- PdMg11La in C2/m: DFT-r2SCAN plasma frequency ωp 3.85 eV, rms Fermi velocity ⟨v_F²⟩^(1/2) 5.28 ×10⁵ m/s, interconnect figure of merit ρλ 19.1 ×10⁻¹⁶ Ω m², smallest intraband plasma frequency 3.36 eV, Drude plasma energy (maximum over directions) 4.37 eV, ρλ product along the best axis 16.4 ×10⁻¹⁶ Ω m²
- Ga4Ag2Mg in Imm2: DFT-r2SCAN calculated energy gap 0.00 eV
- SnCu3Ba4O9 in Pm-3n, 119Sn Mössbauer spectrum: DFT-r2SCAN Sn isomer shift relative to CaSnO3 or SnO2 0.19 mm/s, tin quadrupole splitting Δ -0.01 mm/s, Sn-site Vzz 0.101 ×10²¹ V/m², ηQ(Sn) 0.18
- InBiSe2 in R3m: r2SCAN shifted to the HSE06 gap with spin–orbit coupling calculated offset of the absorption onset above the band gap 0.01 eV, direct optical absorption onset E_onset at 10 μm⁻¹ 0.96 eV, coefficient of direct absorption for 589 nm light 52 per μm, ideal solar cell efficiency for a 0.5 μm thick absorber with direct absorption only 4.2 %
- GePO5H in P21/c: DFT-r2SCAN hole eff. mass (13° from bc-plane normal) 1.5 m0, hole effective mass along the b axis 2.9 m0, hole effective mass mh* at 13° from [001] 3.3 m0
- LaAg2TlCl6 in R3: r2SCAN+rVV10 atomic volume 27.9 Å³/atom
- BaLiSb in P63/mmc: r2SCAN+rVV10 energy separation between the two highest valence bands 0.00 eV
- LiSrAgGeS4 in I-4: r2SCAN shifted to the HSE06 gap calculated offset of the absorption onset above the band gap 1.05 eV, direct optical absorption onset E_onset at 10 μm⁻¹ 3.70 eV, coefficient of direct absorption for 589 nm light 0.00 per μm, ideal solar cell efficiency for a 0.5 μm thick absorber with direct absorption only 2.0 %
- Mo2W in I4/mmm: DFT-r2SCAN D(EF) with spin-orbit interaction 0.49 per eV per atom
- U2Mn3Si5 in P4/mnc: DFT-r2SCAN formation energy -0.44 eV per atom
- CoCdLiF6 in C2/c: r2SCAN+U first-order pressure coefficient of the electronic gap -10.7 meV/GPa, calculated volume deformation potential of the band gap aV 0.83 eV, calculated logarithmic volume derivative of the minimum direct bandgap 0.66 eV, logarithmic derivative of the magnetic moment with respect to volume 0.01, bulk modulus 77.5 GPa
- Sn2Ni2TiZr in Pm: DFT-r2SCAN Bader volume averaged over Zr sites 14.8 Å^3, Bader volume averaged over Ti sites 11.5 Å^3, Bader volume averaged over Ni sites 17.3 Å^3, Bader volume averaged over Sn sites 24.0 Å^3
- Cs3ScNp2Se6 in C2/m: r2SCAN+rVV10 me* (DOS) 0.68 m0, effective density of states in the conduction band at 300 K 1.4e+19 cm⁻³, energy difference from the first conduction band to the next with the same spin 0.38 eV, ΔE from CBM to opposite-spin CBM 0.25 eV, effective mass of holes 0.94 m0, hole density-of-states effective mass 0.91 m0
- PdPt3In4 in R3: DFT-r2SCAN formation energy -0.55 eV per atom
- In3Ag2Y2 in C2/m: DFT-r2SCAN mean Bader charge on yttrium atoms 1.61 e, mean Bader charge on silver atoms -1.04 e, mean Bader charge on indium atoms -0.38 e
- TaBiO4 in C2/c: DFT-r2SCAN hole eff. mass (8° from bc-plane normal) 0.65 m0, hole effective mass along the b axis 1.3 m0, hole effective mass mh* at 8° from [001] 11 m0
- NiAs-type CoS in P63/mmc: DFT-HSE06 calculated energy gap 0.00 eV
- monoclinic AgSbS2 in C2/c: r2SCAN shifted to the HSE06 gap long-wavelength refractive index 2.85, high-frequency dielectric constant 8.15, refractive index at 589 nm 3.27, Δn (long-wavelength limit) 0.243, double refraction for 589 nm light 0.480, direct optical absorption onset E_onset at 1 μm⁻¹ 2.31 eV [measured: size of the birefringence 0.45 (miargyrite, at 589 nm)]
- Au2IrMg5 in Pbam: DFT-r2SCAN N(EF) 0.22 per eV per atom
- Cu2MgMn4P6O24 in C2: r2SCAN+U net magnetization 0.38 μ_B/atom
- GaInMgS4 in I-4: r2SCAN with spin–orbit coupling valence-band split-off energy 0.073 eV, valence-band spin splitting Δv 0.00 meV, spin-orbit-induced spin splitting in the conduction band 0.00 meV
- Ag3K2CsP2 in R-3m: r2SCAN+rVV10 me* (DOS) 0.30 m0, effective density of states in the conduction band at 300 K 4.1e+18 cm⁻³, energy separation to the next conduction band 0.74 eV, effective mass of holes 0.59 m0, hole density-of-states effective mass 1.1 m0, VB effective density of states at 300 K 3e+19 cm⁻³
- Na2Te2O5 in C2/c: DFT-r2SCAN me* (DOS) 3.1 m0, effective density of states in the conduction band at 300 K 1.4e+20 cm⁻³, energy separation to the next conduction band 0.02 eV, effective mass of holes 1.4 m0, hole density-of-states effective mass 2.2 m0, VB effective density of states at 300 K 8.3e+19 cm⁻³
- Sr2AuP2 in C2/m: r2SCAN+rVV10 (remark: metallic, and in good metals electrons carry most of the heat) B/G 1.76, P-wave velocity VP 4.32 km/s, transverse speed of sound 2.46 km/s, mean acoustic wave velocity 2.73 km/s, Debye temperature 281 K, minimum lattice thermal conductivity 0.61 W/m·K